SrMoO4 [I41/amd] / HSE / calculated band gap: 5.43 eV
Al2B4As3Sb3 [P3m1] / r²SCAN / calculated smallest direct gap: 0.562 eV
MgRhCu2 [I-4m2, no. 119], on the lattice of MgAgCu2 / r²SCAN / mean distance to the nearest neighbour: 2.730 Å / mean distance from the Rh site to its 12 nearest neighbours: 2.735 Å
ZrZn3 [Pm-3m, no. 221] / LDA (remark: doubtful: it includes the strain energy of another functional's geometry) / formation energy: -0.25 eV per atom
wurtzite aluminum nitride, -0.5% uniaxial strain along [0001] / GGA-PBEsol / calculated smallest direct gap: 4.087 eV [experiment: unstrained AlN (P63mc): band gap = 6.1 eV (direct)]
Ni2C [Pnnm, no. 58] / HISS / calculated band gap: 0.00 eV
Mg2Zn5STe6 [R3m] / PET-OMat-S (machine-learned potential) / volume: 29.5 Å³ per atom
LiIn2SbTe2 [I-4m2, no. 119], +0.75% biaxial strain in the (110) plane / HSE / strain normal to the (110) plane: -0.773 %
RbTlGeCl5Br [Imm2, no. 44] / LAK (remark: doubtful: it includes the strain energy of another functional's geometry) / energy of mixing from Rb2GeCl5Br and Tl2GeCl5Br in the I4mm structure: -0.742 meV/atom
Sc6Bi3SbTe2 [C2, no. 5] / GGA-PBEsol (remark: doubtful: it relaxed to a cell whose proportions differ from the given one's by over 8%) / calculated band gap: 0.00 eV
KNaMg2As2 [P4mm, no. 99] / GGA-PBEsol (remark: doubtful) / hole mass (harmonic mean over directions): 0.296 m_e
Cd3Zn2Se2Te3 [Imm2] / HSE / longest distance from Te to its first shell of neighbours: 2.810 Å